Task: estimate the rev-vdW-DF2//r2SCAN+rVV10 result for HfCl4 adsorbed on a full inhibitor layer of benzaldehyde (bound by benzaldehyde → C7H5O* + ½ H2; 2.0 per nm²), less one molecule per cell, on clean tungsten (110) surface (1.48 nm² supercell) (remark: not checked against measurements).
Answer: molecular E_ads, negative for exothermic adsorption -2.63 eV

Q: What does rev-vdW-DF2//r2SCAN+rVV10 give for methoxo(methyl)bis(methylcyclopentadienyl)hafnium adsorbed on a full inhibitor layer of ethanol (bound by EtOH → C2H5O* + ½ H2; 5.7 per nm²) on bare Ru(0001) (1.57 nm² cell) (remark: not checked against measurements)?
A: The molecular E_ads, negative for exothermic adsorption is -0.52 eV.

Q: What does optB88-vdW//r2SCAN+rVV10 give for (cyclopentadienyl)tris(dimethylamido)hafnium adsorbed on a full inhibitor layer of butyltrihydroxysilane (bound by Si(nBu)(OH)3 + H* → SiC4H11O2* + H2O; 2.8 per nm²), less one molecule per cell, on amorphous SiO2 with 4.1 OH per nm² (1.45 nm² cell) (remark: not checked against measurements; a better pose may have been missed; one patch of a glass that a learned potential made; the slab has a lower form)?
A: The molecular E_ads, negative for exothermic adsorption is -1.21 eV.

Task: estimate the r2SCAN+rVV10 result for bis(ethylcyclopentadienyl)ruthenium adsorbed on a full inhibitor layer of hexafluoroacetylacetone (enol) (bound by Hhfac + NH2* → C5HO2F6* + NH3; 1.7 per nm²) on amorphous Si3N4 surface with 4.3 NH2 nm⁻² and 4.3 NH nm⁻² (1.16 nm² supercell) (remark: not checked against measurements; one patch of a glass that a learned potential made; the slab has a lower form).
Answer: molecular E_ads, negative for exothermic adsorption -0.71 eV